Compound & Symmetry & Functional & Hill shear modulus [GPa] & Young's modulus (Voigt–Reuss–Hill average) [GPa] & Poisson's ratio (Hill) & Aggregate compressional wave velocity V_P [km/s] & Polycrystalline shear wave velocity [km/s] & θ_D from elastic constants [K] \\
\hline
MoAu2 & Immm & EAM (force field) & 27.60 & 78.10 & 0.415 & 3.477 & 1.326 & 173.2 \\